compound & system & theory & work function [eV] \\
\hline
YAg$_2$In & slab model of the (110) surface, ~10 Å thick, outermost Ag replaced by Cd & hybrid DFT (HSE06) & 4.05 \\